DFT results

According to GGA-PBEsol, the band of the O-H stretch of weakly hydrogen-bonded OH bonded to Si (one mode per cell) at the reacting site before the step O-SiH3* + H2O → O-SiH2(OH)* + H2 (earlier: SiH3(NiPr2) binds at O-H and loses NiPr2 as HNiPr2) on α-cristobalite SiO2(101) with 4.9 single silanols per nm² (1.6 nm² cell) (remark: not checked against measurements; rough, from few k-points) has an infrared intensity (per cell, summed over both in-plane directions) of 440 km/mol.

At the r²SCAN+rVV10 level, the band of the scissor of SiH2 bonded to Cl and Ge (one mode per cell) at the reacting site after the step SiH2Cl2(g) → SiH2Cl* + Cl* (at the two atoms of one dimer (bare Si and bare Ge)) on Si(001)-2×1 with all other surface sites capped by H (cell area 2.4 nm²) (remark: not checked against measurements; the product may have lower forms) shows an infrared intensity (per cell, field normal to the surface) of 1.1 km/mol.

At the r²SCAN+rVV10 level, the band of the rock of CH3 bonded to N (the 3rd highest in wavenumber of 3 such; 4 modes per cell) at the reacting site before the step N-Hf(NH2)(NMe2)2* + NH3 → N-Hf(NH2)2(NMe2)* + HNMe2 (earlier: Hf(NMe2)4 binds at N-H and loses NMe2 as HNMe2, then NH3 replaces the grafted group's NMe2 with NH2, releasing HNMe2) on β-Si<sub>3</sub>N<sub>4</sub>(0001) with 6.0 NH<sub>2</sub>/nm² and 6.0 NH/nm² (cell area 1.5 nm²) (remark: not checked against measurements) shows an infrared intensity (per cell, field normal to the surface) of 1.7 km/mol.